DFT results

MACE-MPA-0 (machine-learned potential) run on SbGaSe2Te (space group R3m) (remark: doubtful: it includes the strain energy of another functional's geometry) finished: energy of formation = -0.3 eV per atom
DFT-PBE run on GaN, (110) film, about 8 Å thick, with Al for the outermost Ga finished: electron affinity = 3.9 eV
DFT (LDA) run on MoSeTe (space group P-3m1), sheet, 3 layers (remark: doubtful) finished: electron affinity = 3.9 eV
DFT-PBEsol run on MgCdZn2S4(010) surface (space group Cm), thickness t = 5.9 Å finished: ionization potential = 6.2 eV
hybrid DFT (HSE06) run on ScInN2(11-20) surface (space group R-3m), thickness t = 9.9 Å finished: theoretical band gap = 1.3 eV
DFT (LDA) run on GaAlSb2(11-20) surface (space group R3m), thickness t = 8.6 Å finished: surface energy = 0.7 J/m²
PBE+D3(BJ) run on Mg2H2O3 (space group P-3m1) finished: theoretical smallest direct gap = 4.078 eV
DFT (r2SCAN) run on gallium orthoniobate(100) surface (space group I-4m2), thickness t = 5.7 Å finished: electron affinity = 4.5 eV
DFT-PBEsol run on MgZnSi2O6 (space group R3), Sb substituting for Si (site 1 of 2), 1 in 8 (remark: doubtful) finished: substitution energy = 6.7 eV
PBE+D3(BJ) run on magnesium germanium nitride (space group P3m1), neutral missing nitrogen atom (next to 3 Ge and 1 Mg), 36-atom cell, chemical potentials of the pure elements (remark: doubtful: it includes the strain energy of another functional's geometry) finished: defect formation energy = 2.8 eV
DFT-PBEsol run on HfWO4 (space group P4/mmm), (101) surface, 8.6 Å film finished: density of states within about 0.2 eV of the Fermi level = 0.537 states/eV per atom
DFT-PBEsol run on InGa3As2Sb2 (space group P3m1), (11-20) surface, 10.7 Å film finished: theoretical band gap = 0.7 eV
DFT-PBE run on BaLaGaO4(100) surface (space group I4mm), thickness t = 6.0 Å finished: ionization potential = 3.9 eV
HSE06@PBE run on Cd3STe2(100) surface (space group I-4m2), thickness t = 6.8 Å finished: electron affinity = 3.9 eV
optB86b-vdW run on TaNb2Cr3N6 (space group P31m) (remark: doubtful: it includes the strain energy of another functional's geometry) finished: energy of mixing from NbCrN2 and TaCrN2 in the P3m1 structure = -3.139 meV/atom
PET-OMat-S (machine-learned potential) run on brucite-type H2CdO2, indium replacing cadmium, biaxially strained by +1% in the ordered crystal's own (0001) plane, 1 out of 6 (remark: doubtful: it includes the strain energy of another functional's geometry) finished: substitution energy = -0.1 eV